Calculated properties

Within r2SCAN+rVV10, AmFrTe$_{2}$ (R$\bar{3}$m, No. 166) is found to have a L* (CIELAB colour) of 51, a CIELAB a* (+ red, − green) of 8, a CIELAB b* of -1 and a CIELAB chroma C* of 8. GaRuLa (Pnma, No. 62) was studied in DFT (r2SCAN), where its L* (CIELAB colour) equals 81, its CIELAB a* (+ red, − green) equals 2, its CIELAB b* equals 1 and its CIELAB chroma C* equals 2.